Calculations on the reaction Si-O + HCl → Si-Cl + H-O of one molecule with one Si-O bond in amorphous SiO2 (lowest found in a search over such bonds) with r2SCAN+rVV10 (remark: barely checked against measurements; a learned potential made the glass; probably about 0.2 eV too low, to judge by coupled cluster on molecules; a higher saddle may lie on the way) yield an E(TS) − E(free molecule) − E(empty glass) of 0.68 eV.